Crystal	Space group	Case	Functional	Hole mass (harmonic mean over directions) [m_e]
monoclinic ScTaO4	P2_1/c	on the lattice of YTaO4	DFT-r2SCAN	2.559
Cs2Pb2Cl3Br3	Pmm2	-	DFT-PBEsol	0.171